Simulation summary

LaRa₂SbO₆ [R-3] / GGA-PBEsol / volume 16.4 Å³ per atom